Computed values

low-density a-InGaZnO4 (ρ = 5.24 g/cm³), O atom (bonded to 2 Ga and 1 Zn; 3.11 Å from the defect) at an O vacancy holding one H (charge +1; as H on metal; the missing O was bonded to 2 In, 1 Ga and 1 Zn; nearest metals Ga at 1.8 Å, Zn at 2.0 Å, In at 2.5 Å, In at 3.1 Å and In at 3.7 Å)
functional: HSE06 on r2SCAN geometries
remark: such values missed their lab check; a learned potential made the glass
electric quadrupole coupling constant C_Q of the O-17 nucleus: 4.86 MHz